First-principles data

crystal; space group; system; method; result
GdRu₄Sn₆; I4̄2m; recoil-free γ-ray resonance absorption by gadolinium-155; r2SCAN meta-GGA; "isomer shift against a source in SmPd3 (Gd) 0.53 mm/s; quadrupole coupling (Gd) 8.30 mm/s; field gradient Vzz (Gd) 18.8 ×10²¹ V/m²; field gradient's asymmetry (Gd) 0.00"
CrMn2SbN; P4/mmm; -; r2SCAN meta-GGA; "mean Bader basin volume (Cr) 11.5 Å³; mean Bader basin volume (Mn) 11.4 Å³; mean Bader basin volume (Sb) 27.0 Å³; mean Bader basin volume (N) 11.2 Å³"
CuSn₂S₄; Fd3̄m; -; r2SCAN meta-GGA; "permittivity at 633 nm (ε1) 8.0; permittivity at 633 nm (ε2) 5.1"
VMnIr₂; Pmm2; -; r2SCAN meta-GGA; "electrons per atom (filled shells, V 3d) 3.9; band centre from the Fermi level (filled shells, V 3d) -2.29 eV; electrons per atom (filled shells, Mn 3d) 5.6; band centre from the Fermi level (filled shells, Mn 3d) -3.18 eV; electrons per atom (filled shells, Ir 5d) 8.0; band centre from the Fermi level (filled shells, Ir 5d) -3.62 eV"